[DFT-r2SCAN] hexagonal HfPtGe (space group P-62m): density of states N(E) averaged over approximately EF ± 0.2 eV = 0.324 states/eV per atom, energy relative to the F-43m phase = 156.1 meV/atom
[DFT-PBEsol] hexagonal Zr5AlC2 (space group P-6m2): density of states N(E) averaged over approximately EF ± 0.2 eV = 0.432 states/eV per atom, Voigt–Reuss–Hill shear modulus = 77.95 GPa, Hill-averaged Young's modulus = 194.0 GPa, elastic modulus C11 = 256.8 GPa, elastic modulus C12 = 78.88 GPa, elastic modulus C13 = 64.29 GPa
[DFT-r2SCAN] tetragonal CdCo2P2 (space group I4/mmm): density of states N(E) averaged over approximately EF ± 0.2 eV = 0.609 states/eV per atom
[DFT-r2SCAN] hexagonal AuNiO2 (space group P63/mmc): density of states N(E) averaged over approximately EF ± 0.2 eV = 0.435 states/eV per atom, spin polarization around the Fermi energy = 74.83 %, maximum spin magnetic moment on a single atom = 1.146 μ_B
[DFT-HSE06] cubic LuPd2Sn (space group Fm-3m), +1.5% [001]/[110] shear strain: density of states N(E) averaged over approximately EF ± 0.2 eV = 0.344 states/eV per atom, mean Fermi velocity ⟨vF⟩ = 7.300 10⁵ m/s, energy relative to the unstrained structure = 0.289 meV/atom, σ_shear = 0.521 GPa
[DFT-PBEsol] orthorhombic GeSi5C2 (space group Amm2), under an applied pressure of 4.5 GPa: density of states N(E) averaged over approximately EF ± 0.2 eV = 0.163 states/eV per atom
[DFT-PBEsol] tetragonal VSe4 (space group P4/mcc): density of states N(E) averaged over approximately EF ± 0.2 eV = 0.315 states/eV per atom, Voigt–Reuss–Hill shear modulus = 34.58 GPa, Hill-averaged Young's modulus = 86.23 GPa, elastic modulus C11 = 127.2 GPa, elastic modulus C12 = 28.57 GPa, elastic modulus C13 = 17.87 GPa
[DFT-HSE06] Hf3VAl2C2 (space group P3m1) (remark: doubtful: the average over energy may be far from the value at the Fermi level itself, and can even change the other way): density of states N(E) averaged over approximately EF ± 0.2 eV = 0.296 states/eV per atom
[PBEsol+SOC] hexagonal Zr3Pb (space group P63/mmc): density of states N(E) averaged over approximately EF ± 0.2 eV = 0.868 states/eV per atom
[DFT-r2SCAN] SnGe2C (space group R3m), at 4 GPa: density of states N(E) averaged over approximately EF ± 0.2 eV = 0.036 states/eV per atom
[DFT-r2SCAN] orthorhombic CrB4 (space group Immm), +1.6% biaxial strain parallel to (001): density of states N(E) averaged over approximately EF ± 0.2 eV = 0.126 states/eV per atom, energy relative to the unstrained structure = 7.473 meV/atom, direction-averaged in-plane stress σip (positive for tension) = 9.739 GPa
[r2SCAN+SOC] monoclinic CsAgAsCl6 (space group C2), +1% [001] uniaxial strain, lateral dimensions fixed (remark: doubtful: the average over energy may be far from the value at the Fermi level itself, and can even change the other way): density of states N(E) averaged over approximately EF ± 0.2 eV = 0.582 states/eV per atom
[DFT-HSE06] tetragonal In2AlGaTe4 (space group I-42m): density of states N(E) averaged over approximately EF ± 0.2 eV = 0.116 states/eV per atom
[DFT-PBEsol] cubic Ca3AuN (space group Pm-3m): density of states N(E) averaged over approximately EF ± 0.2 eV = 0.505 states/eV per atom
[DFT-PBEsol] rhombohedral PtNiGe2Si2 (space group R-3m), +2.4% [0001] uniaxial strain, lateral dimensions fixed: density of states N(E) averaged over approximately EF ± 0.2 eV = 0.351 states/eV per atom, energy relative to the unstrained structure = 4.515 meV/atom, longitudinal stress in uniaxial tension (+) or compression (−) = 3.739 GPa
[HISS] monoclinic FrAgF5 (space group C2/m), +1% biaxial strain parallel to (010): density of states N(E) averaged over approximately EF ± 0.2 eV = 0.057 states/eV per atom
[DFT-HSE06] tetragonal NbMoAl6 (space group P4/mmm): density of states N(E) averaged over approximately EF ± 0.2 eV = 0.317 states/eV per atom
[optB88-vdW] monoclinic PtAl7 (space group P2/m): density of states N(E) averaged over approximately EF ± 0.2 eV = 0.392 states/eV per atom
[optB88-vdW] Sc3Ti3In2 (space group Amm2): density of states N(E) averaged over approximately EF ± 0.2 eV = 1.460 states/eV per atom, spin polarization around the Fermi energy = -22.96 %, maximum spin magnetic moment on a single atom = 0.456 μ_B
[DFT-r2SCAN] cubic TiNb3 (space group Fm-3m): density of states N(E) averaged over approximately EF ± 0.2 eV = 1.761 states/eV per atom, mean Fermi velocity ⟨vF⟩ = 4.167 10⁵ m/s
[DFT (LDA)] tetragonal Pt2AgAu5 (space group I4/mmm), -2% uniaxial strain parallel to [110]: density of states N(E) averaged over approximately EF ± 0.2 eV = 0.434 states/eV per atom
[r2SCAN+rVV10] trigonal SrLaNi2Sb2 (space group P-3m1): density of states N(E) averaged over approximately EF ± 0.2 eV = 0.532 states/eV per atom
[r2SCAN+rVV10] Ge2SSeTe2 (space group Pm): density of states N(E) averaged over approximately EF ± 0.2 eV = 0.055 states/eV per atom
[DFT (LDA)] trigonal HfZrS3Te (space group P3m1): density of states N(E) averaged over approximately EF ± 0.2 eV = 0.240 states/eV per atom